First-principles data

With r²SCAN, we obtain for CaLaY (space group I4mm) an E_f of 0.06 eV per atom.

Calculations on LuFe6Sn6 (space group P6/mmm, #191) with r²SCAN yield an E_f of -0.06 eV per atom.

Calculations on Li4CrW2SbO12 (space group P1, #1) with r²SCAN+U yield an E_f of -2.21 eV per atom.

With r²SCAN, we obtain for Mo2RhPt (space group Pmm2) an E_f of -0.29 eV per atom.

With r²SCAN, we obtain for SmDyEr2N4 (space group P2/m, #10) an E_f of -1.96 eV per atom.

With r²SCAN, we obtain for V10Ge6N (space group P-31m, #162) an E_f of -0.55 eV per atom.

Calculations on TaAl14 (space group P42/mnm, #136) with r²SCAN yield an E_f of 0.01 eV per atom.

Calculations on Mo4Ru (space group C2/m, #12) with r²SCAN yield an E_f of 0.09 eV per atom.

Calculations on RaSrHfSnO6 (space group F-43m, #216) with r²SCAN yield an E_f of -3.01 eV per atom.

With r²SCAN+rVV10, we obtain for K2Ca2AsP (space group P4mm) an E_f of -1.00 eV per atom.

Calculations on La3SeI7 (space group P3m1, #156) with r²SCAN+rVV10 yield an E_f of -1.77 eV per atom.

With r²SCAN, we obtain for Na3PuO4(OH)2 (space group Fdd2) an E_f of -1.95 eV per atom.

With r²SCAN, we obtain for CaMgGe (space group P-62m, #189) an E_f of -0.65 eV per atom.

With r²SCAN+U, we obtain for Cs5NpO5 (space group C2/m, #12) an E_f of -2.08 eV per atom.

Calculations on (C3H5ON2)(NO3) (space group Cc, #9) with r²SCAN+rVV10 yield an E_f of -0.26 eV per atom.

Calculations on Ni2TiAl (space group Fm-3m) with r²SCAN yield an E_f of -0.64 eV per atom.

Calculations on C4H12Cl2FeO4 (space group P21/c, #14) with r²SCAN+rVV10 yield an E_f of -0.65 eV per atom.

Calculations on CaPd2Sn2 (space group C2/m, #12) with r²SCAN yield an E_f of -0.69 eV per atom.

With r²SCAN, we obtain for LaAu4Sn12 (space group Im-3, #204) an E_f of -0.21 eV per atom.

Calculations on K2NaOCl (space group Amm2) with r²SCAN+rVV10 yield an E_f of -1.64 eV per atom.

Calculations on Ca6As2PS (space group P21/c) with r²SCAN+rVV10 yield an E_f of -1.44 eV per atom.

Calculations on Na5Dy4Si4O16F (space group I-4, #82) with r²SCAN yield an E_f of -3.22 eV per atom.

Calculations on CoRh4Ga3 (space group Pmmm) with r²SCAN yield an E_f of -0.56 eV per atom.

Calculations on Rb3CePu2O9 (space group Cm, #8) with r²SCAN yield an E_f of -2.77 eV per atom.

With r²SCAN, we obtain for Au6ZnGa2 (space group C2/m, #12) an E_f of -0.09 eV per atom.

Calculations on HfTi2MnCo8 (space group R3m, #160) with r²SCAN yield an E_f of -0.24 eV per atom.

With r²SCAN+rVV10, we obtain for Hg2GeSe4 (space group I-4) an E_f of -0.29 eV per atom.

Calculations on PtGa2I4Br4 (space group C2/m, #12) with r²SCAN+rVV10 yield an E_f of -0.61 eV per atom.

With r²SCAN+rVV10, we obtain for anti-Th3P4-type Pr4Bi3 an E_f of -1.06 eV per atom.

Calculations on Cs2Sn2Te2Se (space group C2/m, #12) with r²SCAN+rVV10 yield an E_f of -0.81 eV per atom.

Calculations on Ag2SbSe3 (space group Cmc21, #36) with r²SCAN+rVV10 yield an E_f of -0.07 eV per atom.

With r²SCAN, we obtain for CrNiRh2 (space group Pmmm, #47) an E_f of -0.05 eV per atom.